| compound | space group | method | mean atomic volume [Å³/atom] |
|---|---|---|---|
| InGaAsP | P-4m2 | DFT (PBEsol) | 24 |
| La2STeH2 | P-3m1 | HSE12 | 20 |
| KBaAs | F-43m | MACE-MPA-0 (machine-learned potential) | 40 |
| MgHg2Zn5Te8 | P3m1 | DFT (PBEsol) | 30 |